Computed values

Formula; Symmetry; System; Theory; Remark; Result
Sc2Y3; No. 15; -; DFT (r2SCAN); -; density of states within about 0.2 eV of the Fermi level 1.736 states/eV per atom
PdY2As2; No. 186; -; rMS-RPBEl; -; density of states within about 0.2 eV of the Fermi level 0.180 states/eV per atom
RuW2Ta3; No. 123; -; HISS+SOC; -; density of states within about 0.2 eV of the Fermi level 0.300 states/eV per atom
Nb2TaSi6(001) slab; No. 21; 6.6 Å film; DFT (r2SCAN); -; density of states within about 0.2 eV of the Fermi level 0.791 states/eV per atom
Ba2Pd6GaAs; R-3m; (11-20) surface, 9.9 Å film; hybrid DFT (HSE06); -; density of states within about 0.2 eV of the Fermi level 0.330 states/eV per atom
Au2Nb(001) slab; No. 139; 6.0 Å film; DFT (PBEsol); doubtful; density of states within about 0.2 eV of the Fermi level 1.136 states/eV per atom
HfTi2MoN4; P-3m1; (11-20) surface, 5.9 Å film; DFT (r2SCAN); doubtful: the cells may differ in a second way, such as a distortion that only some of them made, so their differences needn't come from the stated change; density of states within about 0.2 eV of the Fermi level 0.380 states/eV per atom
W3Zr3N4(100) slab; No. 5; 3.9 Å film; DFT (r2SCAN); -; density of states within about 0.2 eV of the Fermi level 0.540 states/eV per atom
V11Cr; Cmmm; (010) surface, 18.8 Å film; DFT (r2SCAN); -; density of states within about 0.2 eV of the Fermi level 1.534 states/eV per atom
MoTa2HfC3(11-20) slab; No. 160; 7.8 Å film; SCAN+rVV10; -; density of states within about 0.2 eV of the Fermi level 0.554 states/eV per atom
Rh5Cr(10-10) slab; No. 189; 12.0 Å film; DFT (r2SCAN); -; density of states within about 0.2 eV of the Fermi level 1.371 states/eV per atom
ZrScMg(110) slab; No. 107; 11.3 Å film; DFT-LDA; -; density of states within about 0.2 eV of the Fermi level 1.256 states/eV per atom
SnIn2(001) slab; No. 12; 19.5 Å film; DFT (PBEsol); -; density of states within about 0.2 eV of the Fermi level 0.478 states/eV per atom
Sc7Ge2Te2(010) slab; No. 44; 20.6 Å film; optB88-vdW; -; density of states within about 0.2 eV of the Fermi level 1.099 states/eV per atom
PtTe5; -; (100) slab, about 10 Å thick, with S for the outermost Te; HSE12s+SOC; -; density of states within about 0.2 eV of the Fermi level 0.317 states/eV per atom
Zn3Pd(111) slab; No. 221; 8.8 Å film; OFR2; -; density of states within about 0.2 eV of the Fermi level 0.460 states/eV per atom
NiSeS; No. 166; 2D form, 2 layers; HSE06+D3(BJ); -; density of states within about 0.2 eV of the Fermi level 0.378 states/eV per atom
Zr2PdSi2; Immm; (100) surface, 5.7 Å film; DFT (r2SCAN); -; density of states within about 0.2 eV of the Fermi level 0.619 states/eV per atom
CoRuZrSc; No. 216; -; hybrid DFT (HSE06); -; "density of states within about 0.2 eV of the Fermi level 0.256 states/eV per atom; mean Fermi velocity 3.921 10⁵ m/s"
PdMg5(110) slab; No. 123; 9.1 Å film; SG4; doubtful; density of states within about 0.2 eV of the Fermi level 0.398 states/eV per atom
CuBaSi(001) slab; No. 198; 13.1 Å film; hybrid DFT (HSE06); -; density of states within about 0.2 eV of the Fermi level 0.465 states/eV per atom
BaSrF2; R-3m; (11-20) surface, 11.0 Å film; DFT (PBEsol); -; density of states within about 0.2 eV of the Fermi level 0.321 states/eV per atom
PdRu4Si5(110) slab; No. 123; 8.2 Å film; hybrid DFT (HSE06); -; density of states within about 0.2 eV of the Fermi level 0.304 states/eV per atom
Ti2Ni; -; (101) film, about 14 Å thick ({310} on the underlying cubic axes), with Nb for the outermost Ti; vdW-DF3-opt2; -; density of states within about 0.2 eV of the Fermi level 0.925 states/eV per atom
AgPdZr4(101) slab; No. 123; 12.6 Å film; vdW-DF; -; density of states within about 0.2 eV of the Fermi level 0.855 states/eV per atom
BiMg5(10-10) slab; No. 155; 4.8 Å film; hybrid DFT (HSE06); doubtful; density of states within about 0.2 eV of the Fermi level 0.286 states/eV per atom
Tl2CuAgCl6(100) slab; No. 139; 13.7 Å film; DFT-LDA; -; density of states within about 0.2 eV of the Fermi level 0.219 states/eV per atom
AgPd2RhSc4(10-10) slab; No. 166; 6.7 Å film; HISS; -; density of states within about 0.2 eV of the Fermi level 0.546 states/eV per atom
La2Sb(101) slab; No. 129; 8.2 Å film; r2SCAN+SOC; -; density of states within about 0.2 eV of the Fermi level 1.144 states/eV per atom
Ni4Si(110) slab; No. 87; 7.7 Å film; hybrid DFT (HSE06); -; density of states within about 0.2 eV of the Fermi level 0.471 states/eV per atom
Ga5Co2Ba(100) slab; No. 71; 8.1 Å film; r2SCAN+rVV10; doubtful; density of states within about 0.2 eV of the Fermi level 0.624 states/eV per atom
Pd3Ca2(110) slab; No. 64; 9.4 Å film; DFT (PBEsol); -; density of states within about 0.2 eV of the Fermi level 0.471 states/eV per atom